crystal  symmetry  case  functional  remark  conduction-band effective mass [m0]
AgCNS  C2/c, monoclinic  ε_biax = -1% in the (100) plane  GGA-PBEsol  doubtful: it relaxed to a cell whose proportions differ from the given one's by over 8%  0.65
phosphorus trifluoride (PF3)  P63, hexagonal  -  r2SCAN+D3(BJ)  doubtful  2.39
C4H12I4N2  P-1  -  PBEsol+D3(BJ)  doubtful  1.18
Cs2CoSeSF  Cm  -  r2SCAN meta-GGA  doubtful  0.92
Ag2CuPO4  P1, triclinic  -  BEEF-vdW  -  0.91
InAlS3  P63/mmc, hexagonal  ε_biax = +1% in the (10-10) plane  GGA-PBEsol  -  0.14
NiGaF5  Immm  on the lattice of ZnGaF5  PBEsol+U  -  1.20
Cs4RbCuSb2  R-3m  +2% uniaxial strain along [1-100], other dimensions held  DFT-LDA  doubtful: the gap is so narrow that the bands may be inverted  0.16
magnesium pyrovanadate (Mg2V2O7)  P-1, triclinic  ε_biax = -1.5% in the (001) plane  GGA-PBEsol  -  5.27
β-lithium orthotantalate  -  pressurized to 10 GPa  r2SCAN meta-GGA  -  1.48
In3AlO6  R3  at 9 GPa  mBJ  -  0.32
InGaAl4Se6  Cm  +1.12% shear strain between [010] and [001]  BLYP+D3  -  0.33